{"compound": "AlGa3N4", "space_group": "Pm, monoclinic", "system": "(001)-plane biaxial strain: -3%, cell clamped out of plane", "method": "PBE", "nearest-neighbor distance averaged over all atoms [Å]": 1.897, "distance from aluminum to the closest atom in its first coordination shell [Å]": 1.868, "first-shell Al bond distance (max.) [Å]": 1.879}
{"compound": "Sn3AgAu2", "space_group": "P-3m1, trigonal", "system": "constrained to the Au2CuSn3 lattice", "method": "PBEsol", "nearest-neighbor distance averaged over all atoms [Å]": 2.726, "mean distance d_avg of the 8 nearest atoms from the Ag site [Å]": 2.775}
{"compound": "Zn3S2Se", "space_group": "P3m1, trigonal", "system": "(0001)-plane biaxial strain: -4.5%, cell clamped out of plane", "method": "PBEsol", "nearest-neighbor distance averaged over all atoms [Å]": 2.272, "distance from sulfur to the closest atom in its first coordination shell [Å]": 2.250, "first-shell S bond distance (max.) [Å]": 2.266}
{"compound": "SnSi4C5", "space_group": "Imm2", "system": "+1% biaxial strain in the (001) plane, other dimensions held", "method": "PBEsol", "nearest-neighbor distance averaged over all atoms [Å]": 1.918, "distance from tin to the closest atom in its first coordination shell [Å]": 2.119, "first-shell Sn bond distance (max.) [Å]": 2.166}
{"compound": "Hg3SeTe2", "space_group": "Imm2, orthorhombic", "system": "constrained to the Cd3SeTe2 lattice", "method": "PBEsol", "nearest-neighbor distance averaged over all atoms [Å]": 2.703, "mean distance d_avg of the 4 nearest atoms from the Hg site [Å]": 2.754}
{"compound": "GeSb2S4", "system": "freestanding sheet, -1% equibiaxial in-plane strain", "method": "PBEsol", "nearest-neighbor distance averaged over all atoms [Å]": 2.626, "z_max − z_min of the atomic positions [Å]": 9.916, "distance from antimony to the closest atom in its first coordination shell [Å]": 2.630, "first-shell Sb bond distance (max.) [Å]": 2.852}
{"compound": "Nb3TaC2N2", "space_group": "Cm, monoclinic", "system": "+2% strain along [010], no Poisson relaxation", "method": "LDA", "nearest-neighbor distance averaged over all atoms [Å]": 2.098, "distance from carbon to the closest atom in its first coordination shell [Å]": 2.118, "first-shell C bond distance (max.) [Å]": 2.159}
{"compound": "SnSi7", "space_group": "Pmm2, orthorhombic", "system": "constrained to the GeSi7 lattice", "method": "PBE", "nearest-neighbor distance averaged over all atoms [Å]": 2.350, "mean distance d_avg of the 4 nearest atoms from the Sn site [Å]": 2.527}
{"compound": "Re2Cu2PAs", "space_group": "P4mm, tetragonal", "system": "constrained to the Cu2Mn2PAs lattice", "method": "PBEsol", "nearest-neighbor distance averaged over all atoms [Å]": 2.348, "mean first-shell distance ⟨R⟩ for the Re site [Å]": 2.699}
{"compound": "ScHfCu2", "space_group": "P4/mmm", "system": "+1% uniaxial strain along [100], other dimensions held", "method": "PBEsol", "nearest-neighbor distance averaged over all atoms [Å]": 2.767, "distance from copper to the closest atom in its first coordination shell [Å]": 2.747, "first-shell Cu bond distance (max.) [Å]": 3.368}
{"compound": "MgPbAs2", "space_group": "P3m1", "system": "on the lattice of MgSnAs2", "method": "r²SCAN", "nearest-neighbor distance averaged over all atoms [Å]": 2.585, "mean distance d_avg of the 4 nearest atoms from the Pb site [Å]": 2.717}
{"compound": "GeSnSe4", "system": "freestanding sheet, +1.6% equibiaxial in-plane strain", "method": "PBE", "nearest-neighbor distance averaged over all atoms [Å]": 2.645, "z_max − z_min of the atomic positions [Å]": 3.103, "distance from tin to the closest atom in its first coordination shell [Å]": 2.738, "first-shell Sn bond distance (max.) [Å]": 2.748}
{"compound": "K4Sb2O5", "space_group": "Amm2, orthorhombic", "system": "-3.6% strain along [001], no Poisson relaxation", "method": "PBE", "nearest-neighbor distance averaged over all atoms [Å]": 2.234, "distance from potassium to the closest atom in its first coordination shell [Å]": 2.650, "first-shell K bond distance (max.) [Å]": 2.909}
{"compound": "C54 TiSi2", "space_group": "Fddd", "system": "+2% uniaxial strain along [001], other dimensions held", "method": "PBEsol", "nearest-neighbor distance averaged over all atoms [Å]": 2.561, "distance from titanium to the closest atom in its first coordination shell [Å]": 2.576, "first-shell Ti bond distance (max.) [Å]": 2.760}
{"compound": "InScYN3", "space_group": "I4mm, tetragonal", "system": "(100)-plane biaxial strain: -3%, cell clamped out of plane", "method": "PBE", "nearest-neighbor distance averaged over all atoms [Å]": 2.234, "distance from indium to the closest atom in its first coordination shell [Å]": 2.235, "first-shell In bond distance (max.) [Å]": 2.438}
{"compound": "Cd2ZnO3", "space_group": "C2/m", "system": "on the lattice of Sn2ZnO3", "method": "r²SCAN", "nearest-neighbor distance averaged over all atoms [Å]": 2.020, "mean distance d_avg of the 4 nearest atoms from the Cd site [Å]": 2.224}